1. (111) face of germanium with one hydrogen atom chemisorbed on each outermost atom, band of the symmetric C-H stretch of CH3 bonded to Si (3 modes per cell) at the reacting site after the step Ge-H* + SiMe3(NMe2) → Ge-SiMe3* + HNMe2, cell covering 1.2 square nanometres: rev-vdW-DF2 (remark: the product may have lower forms) ⟨d⟩ of the stretching bonds 1.103 angstrom
2. α-cristobalite SiO2(101) with 4.9 single silanols per nm², band of the symmetric C-H stretch of CH3 bonded to O (3 modes per cell) at the reacting site after the step Hf-O-H* + Ti(OMe)4 → Hf-O-Ti(OMe)3* + MeOH (earlier: HfCl4 binds at O-H and loses Cl as HCl, then H2O replaces the grafted group's Cl with OH, releasing HCl (three times)), 1.6 nm² cell: PBEsol (remark: the product may have lower forms) ⟨d⟩ of the stretching bonds 1.105 angstrom
3. clean β-Si3N4(0001) surface, band of the N-C stretch of CH3 bonded to N (mixed with the C-C stretch of CH3 bonded to C; the lower in wavenumber of 2 such; one mode per cell) at the reacting site after the step Hf(NEtMe)4 → Hf(NEtMe)3* + NEtMe*, cell covering 1.5 square nanometres: PBEsol (remark: the product may have lower forms) ⟨d⟩ of the stretching bonds 1.487 angstrom
4. hydrogen-terminated silicon (100)-(2×1) with one hydrogen atom at each end of every dimer, band of the Si-H stretch of SiH bonded to three Si (4 modes per cell) at the reacting site before the step Si-H* + Hf(OMe)4 → Si-Hf(OMe)3* + MeOH, cell covering 1.2 square nanometres: r²SCAN+rVV10 ⟨d⟩ of the stretching bonds 1.493 angstrom, longitudinal interatomic force constant (Cartesian IFC) of the bond 16.1 eV/Å²
5. bare Co(0001), band of the symmetric Co-F stretch of F bonded to two Co and Mo (mixed with the Mo-F stretch of F bonded to two Co and Mo; 2 modes per cell) at the reacting site after the step MoF6 → MoF5* + F*, 0.8 nm² cell: r²SCAN+rVV10 (remark: the product may have lower forms) ⟨d⟩ of the stretching bonds 2.108 angstrom, longitudinal interatomic force constant (Cartesian IFC) of the bond 2.5 eV/Å², share of the assigned vibration in the band 59 %
6. bare Mo(110), band of the Mo-C stretch of C bonded to three Mo, O and Ru (one mode per cell) at the reacting site after the step Ru(dmbd)(CO)3 → Ru(dmbd)(CO)2* + CO* (dmbd = 2,3-dimethylbutadiene), 1.1 nm² cell: rev-vdW-DF2 (remark: the product may have lower forms) ⟨d⟩ of the stretching bonds 2.182 angstrom
7. hydroxyl-covered monoclinic HfO2(001) with 7.6 bridged OH groups per nm², band of the O-H stretch of hydrogen-bonded OH bonded to two Hf (the lower in wavenumber of 2 such; one mode per cell) at the reacting site before the step O-H* + O-HfCl3* → (O)2HfCl2* + HCl (earlier: HfCl4 binds at O-H and loses Cl as HCl; one surface proton had also moved), cell covering 1.1 square nanometres: r²SCAN+rVV10 ⟨d⟩ of the stretching bonds 0.994 angstrom, longitudinal interatomic force constant (Cartesian IFC) of the bond 34.5 eV/Å², hydrogen-bonded H···O separation 1.73 angstrom
8. hydroxylated (0001) surface of α-Al2O3 at a bridging OH coverage of 15.3 nm⁻², band of the O-H stretch of hydrogen-bonded OH bonded to two Al (the 4th highest in wavenumber of 4 such; one mode per cell) at the reacting site after the step O-H* + (O)2HfCl2* → (O)3HfCl* + HCl (earlier: HfCl4 binds at O-H and loses Cl as HCl, then the grafted group loses Cl as HCl to another O-H), cell covering 1.4 square nanometres: PBEsol (remark: the product may have lower forms) ⟨d⟩ of the stretching bonds 0.984 angstrom